| Crystal | Space group | System | Method | Remark | Result |
|---|---|---|---|---|---|
| β-trisilicon tetranitride | #176 | Pt dopant on a Si site, total magnetic moment 1 μB for q = -3 and 0 μB for q = -4 | r2SCAN + one-dimensional multiphonon theory with HSE06 coupling | an unsure charge correction; the repulsion is overstated; depends on where the coupling is taken; such values missed their lab check badly, and real capture can be far faster | direct multiphonon capture cross-section at 300 K (electron capture at charge -3) 8.6e-23 cm² |
| wurtzite GaN | P63mc | vacancy of N, net spin 1 μB at charge +2 and 0 μB at charge +1 | DD-r2SCAN + one-dimensional multiphonon theory with HSE06 coupling | one charge is never the lowest (negative U); other routes probably dominate; such values missed their lab check badly, and real capture can be far faster | direct multiphonon capture cross-section at 300 K (electron capture at charge +2) 3.4e-24 cm² |
| monoclinic hafnium(IV) oxide | - | Mn dopant on a Hf site, total magnetic moment 4 μB for q = +1 and 3 μB for q = 0 | HISS + one-dimensional multiphonon theory with HSE06 coupling | the spin is unsure; the host also self-traps holes; other routes probably dominate; such values missed their lab check badly, and real capture can be far faster | direct multiphonon capture cross-section at 300 K (hole capture at charge 0) 5e-17 cm² |
| elemental silicon | - | substitutional Sn impurity paired with an interstitial H atom, spin magnetic moments of 0 and 1 μB in charge states +1 and 0, respectively, metastable in charge state +1 | HSE06 + one-dimensional multiphonon theory | one charge is never the lowest (negative U); such values missed their lab check badly, and real capture can be far faster | direct multiphonon capture cross-section at 300 K (hole capture at charge 0) 3.3e-14 cm²; direct multiphonon capture cross-section at 150 K (hole capture at charge 0) 6.4e-14 cm²; direct multiphonon capture cross-section at 450 K (hole capture at charge 0) 2.3e-14 cm²; direct multiphonon capture coefficient at 300 K (hole capture at charge 0) 5.2e-07 cm³/s; activation energy of the capture cross-section near 300 K (hole capture at charge 0) -0.03 eV |
| 4H-carborundum | - | O dopant on a C site paired with a missing Si atom, hexagonal C site plus cubic (k) Si site, M(q = 0) = 2 μ_B, M(q = -1) = 1 μ_B | r2SCAN + one-dimensional multiphonon theory with HSE06 coupling | from an extrapolated curve; other routes probably dominate; such values missed their lab check badly, and real capture can be far faster | direct multiphonon capture cross-section at 300 K (electron capture at charge 0) 1.5e-19 cm² |
| indium gallium zinc oxide | #10 | Ga on the Zn site paired with a missing O atom, ordered cation arrangement, at the O site with 3 In and 1 Zn nearest neighbours, mean distance 2.12 Å, net magnetization 1 μB in charge state +2 and 0 μB in charge state +1, metastable structure in charge state +1 | HSE06 + one-dimensional multiphonon theory | one charge is never the lowest (negative U); the pair isn't bound at some charges; one vibration describes it poorly; near or past the s-wave limit, so it only shows fast capture; such values missed their lab check badly, and real capture can be far faster | direct multiphonon capture cross-section at 300 K (electron capture at charge +2) 2.3e-11 cm²; direct multiphonon capture cross-section at 150 K (electron capture at charge +2) 5.2e-11 cm²; direct multiphonon capture cross-section at 450 K (electron capture at charge +2) 1.3e-11 cm²; direct multiphonon capture coefficient at 300 K (electron capture at charge +2) 0.00053 cm³/s; activation energy of the capture cross-section near 300 K (electron capture at charge +2) -0.03 eV |